[r²SCAN] triclinic intermetallic Ca5Pd2 [P-1], point defect Ti_Ca (4-fold site), 1 in 20: cell length a = 6.591 Å, unit cell dimension b = 7.621 Å, lattice parameter c = 8.887 Å, mean dopant-site bond length (CN = 4) = 2.614 Å, ΔV_atom/V_atom = -2.508 %
[r²SCAN] tetragonal Na3CrO4 (sodium chromium oxide) [I-42m]: cell length a = 5.059 Å, lattice parameter c = 9.094 Å, density = 2.639 g/cc, mean NN distance = 1.924 Å, closest atom–atom distance = 1.704 Å